[r2SCAN] PbZr(BO3)2 (space group R-3c): calculated band-gap energy = 4.55 eV
[r2SCAN] La₂Ni₃RuSn₄ (space group P4̄m2, #115): E_form = -0.53 eV per atom
[r2SCAN] Ti₂TaMo (space group F4̄3m, #216): N(EF) with SOC = 1.00 per eV per atom
[r²SCAN+rVV10] Cs₄InAsCl₁₂ (space group P4/mmm, #123): splitting of the top two valence bands = 0.08 eV
[r²SCAN+rVV10] KTaSe3 (space group P63mc): E_form = -1.08 eV per atom
[r²SCAN+rVV10] Ba2Sc2Sb2P (space group I4/mmm): electric field gradient (EFG) Vzz at phosphorus nuclei = 2.47 ×10²¹ V/m², P-site field-gradient asymmetry parameter = 0.00
[GW (G0W0 from r²SCAN)] BiTaF₈ (space group P2₁/m, #11): calculated smallest valence-to-conduction band separation at the same k-point = 8.34 eV, quasiparticle weight at the valence band maximum = 0.80, quasi-particle pole strength at the conduction band bottom = 0.83, calculated band gap including spin-orbit coupling = 7.88 eV, calculated smallest same-k valence-to-conduction gap with SOC = 7.94 eV
[r²SCAN+rVV10] FrLiMnSe₂ (space group I4̄m2, #119): me* = 1.20 m0
[r2SCAN] SrCaPd₂ (space group Fm3̄m, #225): lightness (L*) = 83, color coordinate a* = 1, CIELAB b* (+ yellow, − blue) = 14, colour coordinate C* (CIELAB) = 14
[r²SCAN+U] SrCaMn(PO₄)₂ (space group P1̄, #2): 3d orbital population per Mn atom (occupied states) = 5.2, VBM-referenced center of mass of the occupied Mn 3d partial DOS = -2.10 eV, 3p orbital population per P atom (occupied states) = 1.0, VBM-referenced center of mass of the occupied P 3p partial DOS = -5.74 eV, 2p orbital population per O atom (occupied states) = 5.1, VBM-referenced center of mass of the occupied O 2p partial DOS = -3.49 eV
[r²SCAN+rVV10] KNpS2 (space group R-3m): Np atomic magnetic moment μ(Np) = 3.67 μ_B, S atomic magnetic moment μ(S) = -0.03 μ_B
[r2SCAN] LaNiRhSnAs (space group P4/nmm, #129): interband ε2 averaged over 800–2500 nm = 34